[RPBE] Al_Ru at the RuAl(110)//Ti(0001) CSL interface, one antisite atom per 1.26 nm², matched at 10:18 surface cells, rotated by 5.3°, Ti strained by -2.2% and -4.2% (remark: not checked against measurements; an idealized interface, with no sites tried inside the Ti; a lower structure may exist; a lower, rearranged form isn't counted): impurity segregation energy at the most favourable site with respect to a substitutional lattice site in bulk RuAl (negative = exothermic) = 0.21 eV
[rev-vdW-DF2] surface reaction Rh(acac)3(ads) → Rh(acac)2(ads) + acac(ads) on Rh(211) at an initial O coverage of 5.6 nm⁻², 1.78 nm² cell, acac: acetylacetonate (remark: DFT didn't follow the whole path): stretched Rh-O bond length in the TS geometry (bond breaking) = 2.76 Å, abs(ν_imag) at the TS, rigid slab = 67 cm-1, net charge on the adsorbate at the saddle point (Bader partitioning) = 0.13 e, ΔE_ZPE‡ for the forward reaction = -0.08 eV
[binary-encounter-Bethe (BEB) theory on Hartree-Fock orbitals with an ωB97M-V threshold] gaseous NCl2Br, name: bromodichloroamine (remark: this method missed its lab check): maximum total EI cross section = 11.4 Å²
[DD-PBE0 on HSE06 geometries] low quartz (silica), Si-site Zr neighboring O-site N (Zr_Si–N_O), charge +2, spin 1/2, about C1 symmetry, nucleus: O with 1 N at 1.32 Å, 1 Si at 1.74 Å and 1 Zr at 2.89 Å, 1.32 Å from the atom with the most spin: a_iso(¹⁷O) = -43.4 MHz, electron–nuclear dipolar coupling constant T for ¹⁷O (A∥ = A_iso + 2T) = -51.8 MHz, nuclear quadrupole coupling constant of ¹⁷O = -13.1 MHz, local spin population from Voronoi analysis = 0.273 electrons
[r2SCAN] niobium (Nb) (space group Im-3m), freestanding 1.17-nm-thick (110)-oriented thin film, 5 atomic layers, with 6.4 N atoms/nm² adsorbed in an ordered layer on the top face, 300 K, current along [1-1-1], by projection on atomic spheres (remark: magnetic here, unlike the bulk, perhaps spuriously; functionals differ widely on its moments): fraction of the ballistic conductance carried by the adsorbed N atoms = 0.8 %, fraction of the ballistic conductance carried by layer 1 from the top = 14.8 %, fraction of the ballistic conductance carried by layer 2 from the top = 17.0 %, fraction of the ballistic conductance carried by layer 3 from the top = 21.1 %, fraction of the ballistic conductance carried by layer 4 from the top = 20.8 %, fraction of the ballistic conductance carried by layer 5 from the top = 25.5 %
[HSE06 ΔSCF on r2SCAN+rVV10 geometries] bare β-Si3N4 (0001) surface, surface Si atom (bonded to 3 N and H; 0.4 Å below the adsorbate-free surface's top heavy atom) beside intact adsorbed Sn(NMe2)4, coverage 0.67 per nm² (remark: its lab check passed, but had no case like this; the surface is metastable, as it has a lower form): Si 2p3/2 core-level binding energy (CLBE, from the surface's pre-adsorption vacuum level, aligned to one measured peak) = 106.78 eV, Si 2p3/2 binding energy shift relative to the substrate peak = -0.04 eV
[r2SCAN+rVV10] bare W(110) surface, band of the skeletal bend at CH bonded to two C and Ru (mixed with the bend of CH bonded to two C and Ru; skeletal bend at Ru bonded to five C and four W; the higher in wavenumber of 2 such; 2 modes per cell) at the reacting site after the step RuCp2 → Ru(C5H5)* + C5H5*, 1.1 nm² cell (remark: not checked against measurements; the product may have lower forms): IR intensity per cell from the dynamic dipole normal to the surface = 0.3 km/mol
[PBEsol on HSE06 geometries] anatase titanium dioxide, O-site N neighboring O-site N (N_O–N_O), charge +1, spin 1/2, about Cs symmetry, nucleus: O with 3 Ti at 1.93 to 1.95 Å, 3.08 Å from the atom with the most spin, mean of 2 alike (remark: this charge is never the stable one): a_iso(¹⁷O) = -1.23 MHz, electron–nuclear dipolar coupling constant T for ¹⁷O (A∥ = A_iso + 2T) = -0.88 MHz, nuclear quadrupole coupling constant of ¹⁷O = -0.72 MHz, local spin population from Voronoi analysis = 0.007 electrons
[rev-vdW-DF2] a 6-atom Mg cluster on bare Ge(100), with buckled dimers (p(2×2)), lowest form found, unreacted with the surface (remark: the same calculation in r2SCAN+rVV10 missed its lab check; an atom lies within the surface; a larger cell may hold a lower, longer shape; rests on an intact structure that is metastable against reacting with the surface; the flat form isn't level): cluster binding energy per atom vs. separated adatoms on the surface (positive = bound) = 0.09 eV, energy per atom above the bulk-metal reference = -0.23 eV, binding energy per atom relative to free atoms (positive = bound) = 1.60 eV, splitting energy into 4-atom + 2-atom adsorbed clusters = 0.24 eV, splitting energy into 3-atom + 3-atom adsorbed clusters = 0.30 eV
[HSE06-D3(BJ)//r2SCAN+rVV10] adsorbate-free MgO(100), reaction MgCl2* + N2H4(g) → MgCl2(N2H4)* at a top Mg atom (originally bonded to 5 O), 1.41 nm² cell (remark: not checked against measurements; a state may be metastable): reaction energy of the ligand's uptake = -1.02 eV
[transition-state theory on ωB97M-V//r2SCAN+rVV10] hydroxylated bixbyite Y2O3(111) with 3.1 bridging OH/nm², reaction O-H* + TiCl4 → O-TiCl3* + HCl (first ligand exchange), 1.94 nm² cell (remark: r2SCAN+rVV10 missed its lab check on barriers; a lower path may exist; the products lie above the transition state): log10 k (s⁻¹) for barrier crossing from the adsorbed state, 100 °C = 1.9, log10 k (s⁻¹) for barrier crossing from the adsorbed state, 200 °C = 4.2, log10 k (s⁻¹) for barrier crossing from the adsorbed state, 300 °C = 5.7, log10 k (s⁻¹) for barrier crossing from the adsorbed state, 400 °C = 6.7
[RPBE on r2SCAN geometries] p(2×2) asymmetric-dimer model of clean Si(100), one impact of a neutral 25 eV Kr atom, incident along the normal, aimed at a point 0.1 Å from the highest Si atom, on a line that passes 0.10 Å from Si at the top and 1.82 Å from Si 1.4 Å below the top, slab at 0 K (remark: not checked against measurements; not converged with the k-mesh; one trajectory, not a mean): net energy change of the relaxed slab plus any departed species at rest, relative to the pristine slab and the free projectile = 3.79 eV
[RPBE on r2SCAN geometries] tantalum carbide (TaC) (space group Fm-3m), Ta-site Na (Na_Ta) (remark: not checked against measurements): solution energy of Na relative to bulk Na and bulk Ta = 3.13 eV
[r2SCAN] CaF2 (space group Fm-3m), O on F's site next to Y on Ca's site, charge +1, Cs symmetry, atom: the defect's O, with 1 Y, 3 Ca and 6 F as neighbours: on-site force constant along the stiffest axis (all other atoms fixed) = 8.26 eV/Å², on-site force constant along the intermediate principal axis (all other atoms fixed) = 5.43 eV/Å², minimum principal value of the onsite force-constant tensor Φ_ii (all other atoms clamped) = 3.95 eV/Å²
[r2SCAN] amorphous InGaZnO_x (In/Ga/Zn molar ratio 1/3/6), O atom (bonded to 3 Zn; 3.97 Å from the defect) at interstitial H (charge -1; as a hydroxyl; nearest metals Zn at 2.6 Å, Zn at 2.7 Å, Zn at 2.9 Å, Ga at 3.0 Å and In at 3.2 Å) (remark: such values missed their lab check; a learned potential made the glass; it may ionize in a larger cell; metals trap two of the electrons, and in HSE06 such forms are almost never as stable as charge +1): C_Q(¹⁷O) = 4.62 MHz, EFG asymmetry parameter η = 0.09
[r2SCAN] diffusion of the O vacancy in bulk monoclinic HfO2, charge 0 (remark: this method missed its lab check; not relaxed in its magnetic state): migration barrier of the O vacancy = 1.95 eV
[CCSD(T)//ωB97X-D3(BJ)] the gas-phase oxidative addition Ir(C2H4)Cp + HBr → IrH(C2H4)CpBr (remark: the same calculation in ωB97M-V missed its lab check on transition metals' reaction enthalpies): ΔH_r(T = 298 K) = -215.5 kJ mol⁻¹
[ωB97M-V//ωB97X-D3(BJ)] the gas-phase oxidative addition Ir(EtCp)(CO) + NH3 → IrH(EtCp)(NH2)(CO): κ_Eckart (singlet path, highest TS, 100 °C) = 1, κ_Eckart (singlet path, highest TS, 200 °C) = 1, κ_Eckart (singlet path, highest TS, 300 °C) = 1, κ_Eckart (singlet path, highest TS, 400 °C) = 1
[r2SCAN ΔSCF on r2SCAN+rVV10 geometries] bare θ-TaN(0001), ending in Ta, C atom (in C4H12NSi; bonded to 3 H and N; C-N 1.46 Å) of reacted SiMe2(NMe2)2 (split into C4H12NSi (on Ta) and C2H6N (on Ta)), coverage 1.12 per nm² (remark: not checked against measurements; the surface is metastable, as it has a lower form; other products may be lower): E_B(C 1s) + Φ(adsorbate-free surface) − E_B(C 1s, C bonded to 3 H and N in SiMe2(NMe2)2 gas) = -0.14 eV, initial-state part of the C 1s shift (relative to C bonded to 3 H and N in gaseous SiMe2(NMe2)2, after adding the adsorbate-free surface's work function) = 2.46 eV, final-state (screening) part of the C 1s shift (relative to C bonded to 3 H and N in gaseous SiMe2(NMe2)2, after adding the adsorbate-free surface's work function) = -2.60 eV
[rev-vdW-DF2] reaction Al(CH3CH(CH2)CH3)(iPr-amd)* → Al(CH3CH(CH2)CH3)* + iPr-amd* on Al-terminated NiAl(100), iPr-amd: N,N'-diisopropylacetamidinate (remark: this method missed its lab check; DFT didn't follow the whole path): E_a from the adsorbed reactant = 0.94 eV
[r2SCAN+rVV10//rev-vdW-DF2] the reaction BH3* → BH2* + H* on Mo(110) precovered with 4.5 N(CH3)2 per nm², 1.12 nm² cell (remark: the same calculation in rev-vdW-DF2 missed its lab check on clean surfaces' barriers; the layer rearranges into a higher form than its reference, and a lower one may exist): E_a from the adsorbed reactant = 0.12 eV, activation energy of the reverse reaction from the separately adsorbed products = 0.50 eV, transition-state destabilisation relative to the clean surface, both energies referenced to the gas (positive = less stable) = 0.40 eV
[rev-vdW-DF2] CH3CHI adsorbed on the Ir(111) surface precovered with 7.8 × 10^14 Cl atoms/cm², 1.03 nm² cell (remark: the search may have missed a lower arrangement of the layer): d_min(C–Ir), adsorbate C to surface Ir = 2.10 Å, d_min(I–Ir), adsorbate I to surface Ir = 2.65 Å, longest carbon-hydrogen bond length in the adsorbate = 1.10 Å, C–C bond length in the adsorbate = 1.52 Å, C–I bond length in the adsorbate = 2.22 Å
[r2SCAN+rVV10 on rescaled r2SCAN geometries] TiAlN2 (space group I41/amd), one Ar atom captured by the Al monovacancy, Ar next to 6 N and 3 Ti and 5 Al, one Ti atom moved from its own site to a site of Al (remark: not checked against measurements; the small cell strains the interstitial, raising its energy; the lone vacancy reconstructs, with one Ti atom moved from its own site to a site of Al): interstitial Ar–vacancy binding energy without zero-point correction (positive = attractive) = 5.52 eV, zero-point-corrected vacancy binding energy E_bind of interstitial Ar (ZPE from r2SCAN, positive when binding is favorable) = 5.51 eV
[HSE06] interstitial O near the a-Al2O3/a-In3GaZn2O8 interface, 1.5 Å into the amorphous Al2O3 from interface 2, bonded to 2 O at charge +2, bonded to 2 Al + 1 Ga at charge -2 (remark: one site in one model; shallow levels aren't counted; the defect moves or rebonds away from this site; its depth differs with its charge): energetically favored charge state with the Fermi level at the top of the valence band of amorphous In3GaZn2O8 = 2 e, equilibrium defect charge in the n-type limit, E_F = E_C of amorphous In3GaZn2O8 = -2 e